{"compound": "ferroelectric Pca21-phase ZrO₂ with uncompensated V_O (1.56% of O sites)", "system": "Zr₃₂O₆₃ supercell of a (001) film at -2% biaxial strain, uniform switching path through Pbcm with oxygen crossing the cation planes", "method": "HSE06 on r2SCAN+rVV10 geometries", "remark": "not checked against measurements", "switching barrier [meV per formula unit]": 137.2}
{"compound": "hydrogenated amorphous silicon carbide (SiC:H) with 42% H (modelled as Si40C44H60)", "system": "reaction Si-Si + HBr → Si-Br + H-Si of one molecule with one Si-Si bond, at one 2.39 Å bond picked for a low transition state, for a low product and as typical, with the attacked Si bonded to 2 C and 2 Si, and the leaving Si to 1 H, 2 C and 1 Si at angles of 98°, 116° and 116° to the bond", "method": "rev-vdW-DF2 on r2SCAN+rVV10 geometries", "remark": "not checked against measurements; the glass is a bond-switching model", "energy of the molecule beside the bond before it reacts (relative to the free gas and the empty glass) [eV]": 0.52}
{"compound": "reaction MoH2Cp2* → MoH2(cyclo[CCHCHCHCH])(Cp)* + H* on Mo(321) precovered with 10.8 NH per nm²", "system": "supercell area of 1.67 nm²", "method": "rev-vdW-DF2", "remark": "this method missed its lab check on clean surfaces' barriers; it binds differently on the clean surface", "energy of the transition state less that on the clean surface, both relative to the gas [eV]": 4.63}
{"compound": "hydrolysis of the Ge-Ge bond in Ge(GeH₃)(OH)₂-GeH₃ (a cluster model of germanium) in aqueous solution", "system": "+6 explicit H2O, pure H2O, direct, no adduct", "method": "LC-ωPBE-D3(BJ)/SMD//B3LYP-D4", "remark": "this method missed its lab check; ωB97M-V's barriers for Ge and SiGe are far above those from measured etch rates", "Gibbs energy barrier at 25 °C (largest rise from the reactants or any minimum reached first) [kJ/mol]": 141.8, "log10 of the Eyring rate per bond in s⁻¹ (25 °C, in pure water)": -12.0}
{"compound": "the reaction Al(CH3)2Cl* → Al(CH3)Cl* + CH3* on Al/Ni-terminated NiAl(110) precovered with 8.5 CO per nm²", "system": "0.94 nm² cell", "method": "r2SCAN+rVV10//rev-vdW-DF2", "remark": "the same calculation in rev-vdW-DF2 missed its lab check on clean surfaces' barriers; the barrier may be too high, as the path starts above the reactants' lowest state", "activation barrier from the adsorbed reactant [eV]": 0.79}
{"compound": "chlorinated α-Al2O3(0001), with 5.1 terminal Cl and 5.1 bridging OH per nm²", "system": "C atom (in C9H21O3Ti; bonded to 3 H and C; one of 6 alike) of the adsorbed product of the step O-H* + Ti(OiPr)4 → O-Ti(OiPr)3* + iPrOH, coverage 0.73 per nm²", "method": "r2SCAN ΔSCF on r2SCAN+rVV10 geometries", "remark": "not checked against measurements; the product may have lower forms", "core-level C 1s binding-energy shift (relative to C bonded to 3 H and C in gaseous Ti(OiPr)4) [eV]": 1.07, "initial-state part of the C 1s shift (relative to C bonded to 3 H and C in gaseous Ti(OiPr)4) [eV]": 1.91, "final-state (screening) part of the C 1s shift (relative to C bonded to 3 H and C in gaseous Ti(OiPr)4) [eV]": -0.84}
{"compound": "initially bare CoSi2(111), ending in a Si-Co-Si trilayer, after adsorbing 3.6 I per nm²", "system": "reaction I(g) → I(surface), 1.10 nm² cell", "method": "rev-vdW-DF2//r2SCAN+rVV10", "remark": "not checked against measurements", "mean reaction energy (from zero up to this coverage) [eV]": -2.56}
{"compound": "Al", "space_group": "Fm-3m", "system": "adsorbed atomic Cl on the (111) surface, unreconstructed, with the B step (close-packed, with a triangular microfacet), on the vicinal (332) surface with terraces 13.1 Å wide, one Cl per 8.5 Å of step, with Cl in the terrace's middle, bonded to 2 Al of the terrace", "method": "DFT-PBEsol", "remark": "not checked against measurements", "energy relative to its best terrace site [eV]": 0.08}
{"compound": "α-cristobalite SiO2(101) with 4.9 single silanols per nm²", "system": "band of the O-H stretch of weakly hydrogen-bonded OH bonded to Si (the lower in wavenumber of 2 such; one mode per cell) at the reacting site before the step O-H* + Ru(EtCp)(dmpd) → O-Ru(dmpd)* + EtCpH (dmpd = 2,4-dimethylpentadienyl), 1.6 nm² cell", "method": "rev-vdW-DF2", "remark": "not checked against measurements", "infrared intensity (per cell, field normal to the surface) [km/mol]": 17}
{"compound": "S on Si's site with added H near the interface of pseudomorphic Si0.75Ge0.25 on Si(001)", "system": "at a depth of 3.3 Å in the Si₀.₇₅Ge₀.₂₅ from interface 1", "method": "DFT-HSE06", "remark": "one site in one model; not checked against measurements", "binding energy (positive if bound) relative to interstitial H 8.3 Å into the Si0.75Ge0.25 (Fermi level at the VBM of Si0.75Ge0.25) [eV]": 1.17, "binding energy (positive if bound) relative to interstitial H 8.3 Å into the Si0.75Ge0.25 (Fermi level at mid-gap of Si0.75Ge0.25) [eV]": 1.85, "binding energy (positive if bound) relative to interstitial H 8.3 Å into the Si0.75Ge0.25 (Fermi level at the CBM of Si0.75Ge0.25) [eV]": 1.27}
{"compound": "gallium zinc oxide (amorphous, 5 Ga per 1 Zn)", "system": "Ga atom (bonded to 4 O; 2.71 Å from the defect) at an O vacancy (charge +2; the missing O was bonded to 3 Ga; nearest metals Ga at 2.0 Å, Ga at 2.1 Å, Ga at 2.7 Å, Ga at 2.7 Å and Zn at 3.2 Å)", "method": "HSE06 on r2SCAN geometries", "remark": "such values missed their lab check; a learned potential made the glass", "quadrupole coupling C_Q of ⁷¹Ga [MHz]": -28.4}
{"compound": "C", "space_group": "Fd3̄m, cubic", "system": "Si(C)–N(C) complex, charge 0, spin 1/2, about Cs symmetry, nucleus: N with 2 C at 1.44 Å and 1 Si at 1.65 Å, part of the defect, 2.04 Å from the atom with the most spin", "method": "r2SCAN on HSE06 geometries", "remark": "the sign means little, as η is near 1", "quadrupole coupling eQVzz/h of ¹⁴N [MHz]": -4.12}
{"compound": "indium zinc oxide (amorphous, 1 In per 5 Zn)", "system": "O atom (bonded to 2 In and 2 Zn; 3.22 Å from the defect) at an O vacancy holding one H (charge +1; as H on metal; the missing O was bonded to 4 Zn; nearest metals Zn at 1.9 Å, Zn at 2.0 Å, Zn at 2.1 Å, Zn at 2.1 Å and Zn at 3.5 Å)", "method": "DFT-r2SCAN", "remark": "such values missed their lab check; a learned potential made the glass", "quadrupole coupling C_Q of ¹⁷O [MHz]": 2.79, "field-gradient asymmetry η": 0.34}
{"compound": "Pd substituting for one W atom in the first layer of the W(110) surface", "method": "BEEF-vdW on rescaled rev-vdW-DF2 geometries", "remark": "the same calculation in rev-vdW-DF2 missed its lab check on pure metals", "substitution energy (Pd taken from solid Pd, W returned to solid W) [eV]": -0.30, "segregation energy (from the like site 4.4 Å deep, negative if this site is favored) [eV]": -1.64}
{"compound": "a-InGaZnO (In:Ga:Zn = 5:1:6)", "system": "O atom (bonded to 2 In and 1 Ga; to 3 In without the defect; 2.90 Å from the defect) at an O vacancy (charge +2; the missing O was bonded to 2 In and 2 Zn; nearest metals Zn at 2.2 Å, In at 2.2 Å, Zn at 2.6 Å, In at 2.6 Å and Ga at 3.3 Å)", "method": "HSE06 on r2SCAN geometries", "remark": "such values missed their lab check; a learned potential made the glass", "quadrupole coupling C_Q of ¹⁷O [MHz]": 5.89}
{"compound": "amorphous Ga-Zn oxide (Ga:Zn = 1:1)", "system": "O atom (bonded to 2 Ga and 1 Zn; 3.29 Å from the defect) at an O vacancy with one H 2.2 Å away (charge -1; as H on metal; the missing O was bonded to 1 Ga and 3 Zn; the metals nearest to the vacant site are Ga at 1.5 Å, Zn at 1.7 Å, Zn at 1.8 Å, Zn at 2.0 Å and Ga at 3.3 Å)", "method": "DFT-r2SCAN", "remark": "such values missed their lab check; a learned potential made the glass; metals trap two of the electrons", "quadrupole coupling C_Q of ¹⁷O [MHz]": 5.41, "field-gradient asymmetry η": 0.57}